Computed values

r2SCAN meta-GGA predicts that Ca on Hf's site next to interstitial Cu in monoclinic HfO2 (P21/c) (in its lowest form at each charge) (remark: the supercell may bias an open shell's anisotropy; not checked against measurements) has a lowest principal value of the elastic dipole (positive if it expands the crystal) (charge 0) of 8.9 eV, a middle principal value of the elastic dipole (positive if it expands the crystal) (charge 0) of 14.5 eV and a highest principal value of the elastic dipole (positive if it expands the crystal) (charge 0) of 21.2 eV. HISS gives Li_{i}-Mg_{Si} in alpha-quartz silicon dioxide (N↑ − N↓ equivalent to 1 μB at q = +2 and 2 μB at q = +1, higher-lying local minimum at q = +1) (remark: it has rearranged away from the named sites; the same atoms are lower as another defect; a lower electronic state was found; one vibration describes it poorly; from an extrapolated curve; such barriers missed their lab check, and real ones can be far lower) a classical capture barrier from the configuration-coordinate curves (electron capture at charge +2) of 0.35 eV.